Calculated properties

lanthanum lutetium oxide [R-3c, No. 167] by PW91 (remark: without LO-TO splitting) → highest phonon wavenumber at q = 0 (without LO–TO splitting) 643 cm-1